Calculated properties

crystal  system  functional  remark  result
polar Pca2₁ phase of ZrO2 with 3.12 cat.% Y and 3.12 cat.% Nb  stress-free, one quasi-random Zr30YNbO64 cell, lowest unconstrained path found for polarization reversal in 32 formula units  PBEsol  not checked against measurements  polarisation switching barrier 31.9 meV per formula unit
hydroxylated (0001) face of hexagonal-phase La2O3 in a rearranged configuration with OH, after adsorbing 5.0 molecules of HCl per square nanometer  removal of one surface atom as H2O(g), 1.20 nm² cell  r2SCAN+rVV10  not checked against measurements; a rebuilt layer, which a real surface needn't reach; an upper bound  removal energy at the easiest site found, with any ligands taken from the surface 1.17 eV